First-principles data

[DFT-r2SCAN] amorphous phase of In-Ga-Zn-O with 1:3:2 cation stoichiometry, Ga atom (bonded to 4 O; 2.39 Å from the defect) at an O vacancy holding two H (charge +2; as one H on metal and a hydroxyl; the missing O was bonded to 2 Ga and 1 Zn; nearest metals Ga at 1.9 Å, Ga at 2.0 Å, Zn at 2.9 Å, Ga at 3.3 Å and Ga at 3.3 Å) (remark: such values missed their lab check; a learned potential made the glass): ⁷¹Ga C_Q = 15.0 MHz, electric field gradient asymmetry parameter = 0.34
[DFT-r2SCAN] P on the Ni site at the coincidence interface between NiAl(110) and Si-terminated 3C-SiC(111), one solute atom per 1.16 nm², matched at 10:14 surface cells, rotated by 10.9°, SiC strained by 1.4% and -0.6% (remark: this method missed its lab check; an idealized interface, with no sites tried inside the SiC): solute-induced change in the work of separation per solute atom in the Rice-Wang model, solute on the NiAl side after fracture (negative = embrittling) = -0.54 eV, shift in the work of separation per unit interface area due to segregation, for cleavage leaving the solute on NiAl = -0.07 J/m²